Calculated properties

At the rVV10 level, Cu [#225] shows a density of electronic states g(E) within roughly 0.2 eV on either side of the Fermi level of 0.305 states/eV per atom and a mean magnitude of the group velocity on the Fermi surface of 10.92 10⁵ m/s. At the LDA level, a (10-10) film of BaMg2 (about 11 Å thick) shows a density of electronic states g(E) within roughly 0.2 eV on either side of the Fermi level of 0.966 states/eV per atom.